{"formula": "ZrRhP", "sg": "Pnma", "case": "r2SCAN structure, axes b < a < c", "xc": "hybrid DFT (HSE06)", "remark": "its Fermi surface is small, so slight doping could change this greatly; this method found a gap on its coarse mesh, which may be false", "vF (Fermi-surface average) [×10⁵ m/s]": 4.03}
{"formula": "VAl3", "sg": "I4/mmm, no. 139", "case": "v_V center, Al3Ti-type structure", "xc": "DFT (PBEsol)", "remark": "the same calculation in r2SCAN missed its lab check on diffusion in compounds; uses lower magnetic states in which it wasn't relaxed", "basal-plane migration energy [eV]": 3.71, "basal-plane diffusion activation energy Q, E_f + Em, stoichiometric composition at 300 °C [eV]": 4.97}
{"formula": "gaseous RuOCl2", "case": "name: dichlorooxoruthenium", "xc": "B2GP-PLYP-D3(BJ)//ωB97X-D3(BJ)", "remark": "not checked against measurements; a ground state's spin is unsure; spin-contaminated", "vertical ionisation energy (VIE) [eV]": 10.08, "first adiabatic ionization energy [eV]": 9.97}
{"formula": "Ru8La3B6", "sg": "Fmmm, no. 69", "case": "r2SCAN-relaxed structure, a < b < c", "xc": "r2SCAN + spin-orbit coupling + Boltzmann transport with a constant relaxation time", "remark": "the same calculation in r2SCAN missed its lab check on Hall coefficients for a constant mean free path; a component's sign depends on the scattering that is assumed", "ordinary RH (B ∥ a, B → 0, 295 K) [×10⁻¹⁰ m³/C]": 1.28, "ordinary RH at 295 K (H ∥ b, low-field limit, negative if electron-like) [×10⁻¹⁰ m³/C]": 2.50, "normal Hall coefficient at 295 K in a weak magnetic field parallel to c (negative for n-type conduction) [×10⁻¹⁰ m³/C]": -1.73, "orientationally averaged weak-field ordinary Hall coefficient at 295 K [×10⁻¹⁰ m³/C]": 0.681}
{"formula": "elementary step *AlH2(N(CH3)3) → *AlH2 + *N(CH3)3 on the (111) surface of rhodium", "xc": "optB88-vdW//rev-vdW-DF2", "remark": "the same calculation in rev-vdW-DF2 missed its lab check", "activation energy from the adsorbed reactant [eV]": 1.07}
{"formula": "a-Al2O3 (7.2 OH/nm²)", "case": "surface O atom (bonded to O and 2 Al; 1.9 Å below the adsorbate-free surface's top heavy atom) beside reacted XeF2 (split into Xe (with no bond to the surface) and 2 × F (on Al)), coverage = 0.90/nm2", "xc": "r2SCAN ΔSCF on r2SCAN+rVV10 geometries", "remark": "its lab check passed, but had no case like this; one small patch, and a learned potential made the glass; the surface is metastable, as it has a lower form; other products may be lower", "initial-state component of the O 1s binding energy shift with respect to the substrate line [eV]": 2.58}
{"formula": "aqueous [MoO2F(OH)(H2O)2]", "case": "distorted octahedral, singlet", "xc": "B3LYP-D4/C-PCM with no outer waters", "d(O–H) of the most positively charged hydrogen [Å]": 0.972, "zero-point energy [kJ mol⁻¹]": 185.5, "CN of Mo": 6}
{"formula": "orthorhombic Pca2₁ HfO2", "case": "unstrained", "xc": "DFT (LDA)", "remark": "not checked against measurements", "one third of the trace of the optical dielectric tensor": 5.16}
{"formula": "the first transition state in the aqueous cleavage of the Y-O bond of Y(OH)F(H2O)-OY(OH)2(H2O) (a cluster model of Y2O3) by HCl", "case": "3 further explicit waters, etchant at 1 mol/L, its parts already together, a path on which the metal first binds the new group; at this point: Y-Cl forms", "xc": "ωB97M-V/SMD//B3LYP-D4", "Y-O WBO (bond to leaving group)": 0.49, "charge of the central Y in Knizia's intrinsic atomic orbital scheme [e]": 1.52, "leaving O atom charge (IAO) [e]": -0.84, "Y-Cl WBO (bond being formed)": 0.13}
{"formula": "Pt(CH3)2Cp adsorbed on Si-terminated PtSi(011) (axes b < a < c)", "xc": "rev-vdW-DF2", "remark": "this method missed its lab check", "formation energy referenced to solid Pt and gas-phase CH4 and H2 [eV]": 6.10}
{"formula": "non-crystalline HfO2 layer over a non-crystalline InGa3Zn2O8 underlayer", "case": "O atom (bonded to 2 Ga at 1.94 to 2.15 Å, 1 Zn at 1.98 Å and 1 In at 2.21 Å; 2.3 Å from the defect's centre; 4.7 Å into the amorphous InGa3Zn2O8 from the interface) at an O vacancy (charge +2; 4.1 Å into the amorphous InGa3Zn2O8 from the interface) in a stack", "xc": "PBEsol ΔSCF on HSE06 geometries", "remark": "atoms' shifts narrowly missed their lab check; one small model of the interface; includes a wider rearrangement of the stack; atoms move off their sites", "O 1s core-electron binding energy shift (ΔCEBE), zeroed at the interior average of the amorphous InGa3Zn2O8 film without the defect [eV]": 1.16, "initial-state term of the O 1s XPS chemical shift, measured from the mean peak position within the amorphous InGa3Zn2O8 layer of the model without the defect [eV]": 1.39, "O 1s CLS, screening part (ref. mean line inside defect-free a-InGa3Zn2O8) [eV]": -0.23}
{"formula": "one Ca atom on free-standing monolayer 1H-TaS2 with one S vacancy in the upper face", "xc": "r2SCAN+rVV10 on rev-vdW-DF2 geometries", "remark": "not checked against measurements; noisy, as this method makes the sheet falsely magnetic", "through-sheet diffusion barrier from above, starting at the landing site [eV]": 4.48, "crossing barrier from the lower face to the upper face, with the landed adatom as initial state [eV]": 4.49}
{"formula": "initially clean Si(100)-p(2×2) (asymmetric dimers) with 0.8 HF/nm² added", "case": "recoil ejection of H from the surface, H atom 0.07 Å below the topmost atom, with 1 H-Si bond to the surface, 3.666 eV recoil along the outward surface normal, 1.18 nm² cell, 0 K, single trajectory", "xc": "r2SCAN molecular dynamics", "ΔE_pot at 2.15 fs [eV]": 1.10, "ΔE_pot at 4.98 fs [eV]": 2.47, "ΔE_pot at 9.26 fs [eV]": 3.09, "ΔE_pot at 15.41 fs [eV]": 3.35}
{"formula": "AlNi", "sg": "Pm-3m, no. 221", "case": "B_Ni center", "xc": "DFT (r2SCAN)", "remark": "not checked against measurements", "defect formation energy relative to the lowest-energy B site at the Ni-rich limit where a native defect becomes spontaneous [eV]": 1.70, "defect formation energy relative to the lowest-energy B site at the Al-rich limit where a native defect becomes spontaneous [eV]": 0.00, "defect formation energy relative to the lowest-energy B site, with chemical potentials halfway between their extremes [eV]": 0.67}
{"formula": "third transition state in the aqueous cleavage of the Si-N bond of Si(NH2)(OH)2-NH2 (a cluster model of silicon nitride) by F⁻", "case": "3 further explicit waters, etchant at 1 mol/L, associative path; at this point: H transfer", "xc": "B3LYP-D4/C-PCM", "interatomic distance r(Si-N) for the bond to the departing group [Å]": 2.066, "absolute value of the imaginary frequency [cm-1]": 583}
{"formula": "hydrogenated amorphous silicon carbonitride (SiCN:H) with 21% H (modelled as Si46N32C26H28)", "case": "reaction Si-N + NH3 → Si-NH2 + H-N of one molecule with one Si-N bond, at one 1.86 Å bond picked as typical, with the attacked Si bonded to 2 N and 2 C, and the leaving N to 3 Si at angles of 117° and 128° to the bond, at the transition state", "xc": "r2SCAN+rVV10", "remark": "the glass is a bond-switching model; a higher saddle may lie on the way", "imaginary vibrational frequency with the remaining glass atoms frozen [cm-1]": 36, "leaving-group distance d(Si–N_lg) at the attacked Si [Å]": 2.71, "internuclear distance r between the attacked silicon and the nitrogen of the attacking molecule [Å]": 2.10, "N(molecule)–H(transferred) distance [Å]": 1.03, "distance between the leaving N and the transferred H [Å]": 1.63}
{"formula": "Cl substituting for Si at the coincidence interface of Si-terminated CoSi2(111) with Ti(0001)", "case": "one solute atom per 0.86 nm², matched at 7:12 surface cells, rotated by 10.9°, Ti strained by -2.2% and -2.2%", "xc": "RPBE", "remark": "not checked against measurements; an idealized interface, with no sites tried inside the Ti; the partner has distorted; the interface was relaxed in a higher electronic state; the solute relaxes over 1 Å off that site", "E_seg at the most stable segregation site, relative to a substitutional site in bulk CoSi2 (negative if bound) [eV]": -1.96}
{"formula": "gaseous V(nPr)Cl3", "xc": "ωB97M-V//PBE0-D3(BJ)", "ground-state 2S+1": 2}
{"formula": "gaseous CHF2Br", "case": "name: bromodifluoromethane", "xc": "ωB97X-D3(BJ)", "stockholder (Hirshfeld) charge on C [e]": 0.13, "stockholder (Hirshfeld) charge on H [e]": 0.07, "partial charge per F atom (Hirshfeld) [e]": -0.08, "stockholder (Hirshfeld) charge on Br [e]": -0.03}
{"formula": "the reaction CH3OH* + Cl* → CH3O* + HCl* on Co(0001)", "xc": "RPBE//rev-vdW-DF2", "remark": "not checked against measurements", "reaction energy relative to isolated adsorbed species, without coadsorbate interactions [eV]": 1.04}
{"formula": "isolated Li⁰–Pt⁰ atom pair", "case": "head-on impact, CM-frame energies, lowest electronic state obtained", "xc": "scalar-relativistic LDA", "remark": "not checked against measurements", "distance of closest approach r0 at E = 300 eV [Å]": 0.538, "distance of closest approach r0 at E = 1000 eV [Å]": 0.3549, "distance of closest approach r0 at E = 3000 eV [Å]": 0.2225}
{"formula": "gaseous ClO2F", "case": "name: fluorodioxochlorine", "xc": "binary-encounter-Bethe (BEB) theory on Hartree-Fock orbitals with an ωB97M-V threshold", "remark": "not checked against measurements", "total electron-impact ionization cross section at 200 eV [Å²]": 5.15, "total electron-impact ionization cross section at 500 eV [Å²]": 3.35, "total electron-impact ionization cross section at 1000 eV [Å²]": 2.12}
{"formula": "a-In–Ga–Zn–O with cation ratio In:Ga:Zn = 1:2:1", "case": "O atom (bonded to 1 In and 2 Ga; 3.27 Å from the defect) at an O vacancy (charge 0; the missing O was bonded to 2 Ga and 1 Zn; nearest metals Zn at 1.6 Å, Ga at 1.6 Å, Ga at 1.6 Å, Ga at 3.1 Å and Ga at 3.3 Å)", "xc": "DFT (r2SCAN)", "remark": "not checked against measurements; a learned potential made the glass; with the core hole its sign may differ", "initial-state O 1s core-level shift (CLS) from the mean O binding energy in the defect-free film [eV]": -0.15, "initial-state contribution to the O 1s binding energy shift, referenced to the same atom with no defect present [eV]": 0.02}
{"formula": "gaseous SiFCl2Br", "case": "name: bromodichlorofluorosilane", "xc": "r2SCAN-D4//ωB97X-D3(BJ)", "remark": "this method's mean absolute error is over its lab check's limit", "vertical ionisation energy (VIE) [eV]": 10.96}
{"formula": "CH3CHCHC(a) → CH3CCHC(a) + H(a) on IrAl(110)-Al/Ir", "xc": "RPBE//rev-vdW-DF2", "remark": "not checked against measurements", "reaction energy relative to isolated adsorbed species, without coadsorbate interactions [eV]": -0.07}
{"formula": "individual Pb atom on a free-standing 1H-MoS2 membrane with a defect cut from its upper face by removing one Mo and three S atoms bonded to it", "xc": "rev-vdW-DF2 on r2SCAN+rVV10 geometries", "remark": "not checked against measurements; leaving the opening costs more", "through-sheet diffusion barrier from above, starting at the landing site [eV]": 1.55, "crossing barrier from the lower face to the upper face, with the landed adatom as initial state [eV]": 1.70}
{"formula": "surface reaction CH3C(CH2)NC(CH3)NCCH2* → CH2C(CH2)NC(CH3)NCCH2* + H* on the Ni-terminated δ-Ni2Si(100) surface (axes b < a < c)", "xc": "harmonic transition-state theory on optB88-vdW//rev-vdW-DF2", "remark": "the same calculation in rev-vdW-DF2 missed its lab check on barriers", "log10 kf(200 °C) in s⁻¹": 5.3, "log10 kf(300 °C) in s⁻¹": 6.6, "log10 kf(400 °C) in s⁻¹": 7.5, "log10(k_rev/s⁻¹) at 300 °C, per site at unit coverages": 8.5, "reactive sticking coefficient at 300 °C (log10)": 0.0}
{"formula": "the reaction cyclo[C(CH)CHCHCHCHCH]* + O* → cyclo[C(C)CHCHCHCHCH]* + OH* on Mo(110)", "xc": "harmonic transition-state theory on r2SCAN+rVV10//rev-vdW-DF2", "remark": "the same calculation in rev-vdW-DF2 missed its lab check on barriers", "log10 of the forward rate coefficient in s⁻¹ per surface site at 200 °C, for unit coverages of the reactants": -0.5, "log10 of the forward rate coefficient in s⁻¹ per surface site at 300 °C, for unit coverages of the reactants": 1.9, "log10 of the forward rate coefficient in s⁻¹ per surface site at 400 °C, for unit coverages of the reactants": 3.6, "log10(k_rev/s⁻¹) at 300 °C, per site at unit coverages": 9.4}
{"formula": "gaseous ReO2Cl3", "case": "name: trichlorodioxorhenium", "xc": "binary-encounter-Bethe (BEB) theory on Hartree-Fock orbitals with an ωB97M-V threshold", "remark": "not checked against measurements; Hartree-Fock's electronic state may differ from DFT's", "peak electron-impact TICS [Å²]": 14.4, "electron energy at the peak of the ionisation cross section [eV]": 82}
{"formula": "dissociation of gaseous WH into W and H atoms", "xc": "ωB97M-V//ωB97X-D3(BJ)", "remark": "not checked against measurements; a ground state's spin is unsure", "ΔE_diss(0 K) [eV]": 2.87}
{"formula": "dissociative electron ionisation of an isolated ClO2F molecule giving neutral ClO2, F⁺ and 2 outgoing electrons", "xc": "CCSD(T)//ωB97X-D3(BJ)", "remark": "not checked against measurements", "thermochemical threshold at 0 K [eV]": 19.43}
{"formula": "amorphous Si2N2O with 1.7 NH2, 3.4 OH and 3.4 NH per nm²", "case": "etch step (*NH)2(*O)SiF + HF(g) → (*NH)(*O)SiF2 + *NH2 (HF breaking the Si-N back bond, with a neighbouring group of the surface as the proton's relay), at a site where one Si atom starts bonded to F at 1.59, O at 1.64, N at 1.69, N at 1.71 Å, 1.18 nm² cell", "xc": "r2SCAN+rVV10", "remark": "its edge-sharing tetrahedra may be unusually reactive; one patch of a glass that a learned potential made; one site of one small amorphous model; the surface is metastable, as it has a lower form", "length of the newly formed Si-F bond in the product [Å]": 1.58, "length of the new N-H bond in the product (shorter of two) [Å]": 1.01, "length of the new N-H bond in the product (longer of two) [Å]": 1.01}